Computed values

Ba3Zr2TiO9 (space group P4/mmm, tetragonal), uniaxial strain ∥ [110]: +1% / DFT-r2SCAN / mean transverse strain: -0.237 %
Ru2HgSi (space group P4/mmm, tetragonal), uniaxial strain ∥ [110]: +2.4% / DFT-PBEsol / mean transverse strain: -0.795 %
ordered GaP0.4As0.6 (space group R3m, rhombohedral), uniaxial strain ∥ [11-20]: +1.5% / DFT-PBEsol / mean transverse strain: -0.346 %
InCuO (space group P2/c, monoclinic), uniaxial strain ∥ [100]: +3% / DFT-PBEsol (remark: doubtful) / mean transverse strain: -1.254 %
Sb2SeTe2 (space group R3m, rhombohedral), uniaxial strain ∥ [11-20]: +1% / r2SCAN+D3(BJ) / mean transverse strain: -0.337 %
ordered Sn0.5Ge0.5O (space group P4/nmm, tetragonal), uniaxial strain ∥ [110]: +1% / rev-vdW-DF2 / mean transverse strain: -0.140 %
CdZn4S4Se (space group R3m, rhombohedral), uniaxial strain ∥ [11-20]: -3.6% / DFT-PBEsol / mean transverse strain: 1.086 %
Co4GeSi3 (space group R3), +1.5% uniaxial strain along [0001] / DFT-PBEsol / mean transverse strain: -0.419 %
Pt6GeSi2 (space group P-62m), -2% uniaxial strain along [11-20] / DFT-PBEsol / mean transverse strain: 0.972 %
ordered In0.25Al0.75N (space group P3m1, trigonal), uniaxial strain ∥ [0001]: -1.2% / DFT-PBEsol / mean transverse strain: 0.298 %
Co3Cu2 (space group P-3m1, trigonal), uniaxial strain ∥ [0001]: +3.6% / DFT-PBEsol / mean transverse strain: -0.709 %
beta-quartz silicon dioxide, uniaxial strain ∥ [1-100]: +1.5% / DFT-r2SCAN / mean transverse strain: -0.490 %
Ga2LuAlO6 (space group R3, rhombohedral), uniaxial strain ∥ [0001]: +1% / DFT-PBE / mean transverse strain: -0.188 %
CaMg2Bi2 (space group P-3m1, trigonal), uniaxial strain ∥ [1-100]: +0.5% / DFT-PBEsol / mean transverse strain: -0.133 %
NbCo2Pt (space group P4/mmm), -1% uniaxial strain along [110] / DFT-PBEsol / mean transverse strain: 0.277 %
HfSSe (space group R3m, rhombohedral), uniaxial strain ∥ [1-100]: -2.4% / r2SCAN+D3(BJ) / mean transverse strain: 0.590 %
Fe3PtNi (space group P4mm, tetragonal), uniaxial strain ∥ [001]: +1.6% / DFT-PBEsol / mean transverse strain: -0.573 %
alpha-silicon nitride (space group P31c, trigonal), uniaxial strain ∥ [0001]: -1.5% / DFT-PBEsol / mean transverse strain: 0.348 %
Sr2TiSnO6 (space group I4/m, tetragonal), uniaxial strain ∥ [001]: +0.75% / DFT-PBEsol / mean transverse strain: -0.224 %
wurtzite zinc(II) selenide (space group P63mc, hexagonal), uniaxial strain ∥ [0001]: +1.6% / DFT-PBE / mean transverse strain: -0.347 %
ordered In0.5Al0.5N (space group P3m1, trigonal), uniaxial strain ∥ [0001]: -3% / DFT-PBEsol / mean transverse strain: 0.913 %
Ta2TiC3 (space group P-3m1, trigonal), uniaxial strain ∥ [0001]: +1.5% / DFT-PBEsol / mean transverse strain: -0.359 %
h-boron nitride (space group P63/mmc, hexagonal), uniaxial strain ∥ [1-100]: -2.4% / rev-vdW-DF2 / mean transverse strain: 0.219 %
ordered W0.5Mo0.5Se2 (space group P-6m2, hexagonal), uniaxial strain ∥ [0001]: -2.25% / PBE+D3(BJ) / mean transverse strain: 0.159 %
BaCaTi2O6 (space group P4/mmm), +1.6% uniaxial strain along [110] / DFT-r2SCAN / mean transverse strain: -0.363 %
AlB2-type yttrium diboride (space group P6/mmm, hexagonal), uniaxial strain ∥ [1-100]: -1.5% / DFT-PBEsol / mean transverse strain: 0.224 %
Li8HfO6 (space group R-3, rhombohedral), uniaxial strain ∥ [0001]: +1% / DFT-PBE / mean transverse strain: -0.229 %
rutile (titania), uniaxial strain ∥ [001]: +1% / DFT-PBE / mean transverse strain: -0.345 %
wurtzite gallium(III) arsenide, uniaxial strain ∥ [0001]: +2.4% / DFT-PBEsol / mean transverse strain: -0.361 %
ReNCl4 (rhenium nitride tetrachloride) (space group I4, tetragonal), uniaxial strain ∥ [001]: +1.6% / r2SCAN+rVV10 / mean transverse strain: -0.438 %
ordered MnS0.5Te0.5 (space group R-3m, rhombohedral), uniaxial strain ∥ [0001]: +2.4% / DFT-PBEsol / mean transverse strain: -0.461 %
BaCl2 (barium chloride) (space group P-62m, hexagonal), uniaxial strain ∥ [0001]: -2% / DFT-PBEsol / mean transverse strain: 0.585 %